Simulation summary

With r²SCAN-L, we obtain for Mn1 O6 Re1 Sn2 (No. 225) (remark: doubtful) a DOS within ~0.2 eV of EF of 0.387 states/eV per atom, a spin polarization near the Fermi level of -17.69 % and a max. atomic spin moment ms of 3.137 μ_B.
Calculations on B2 Co3 Nb1 (No. 191) with DFT (LDA) yield a DOS within ~0.2 eV of EF of 0.507 states/eV per atom.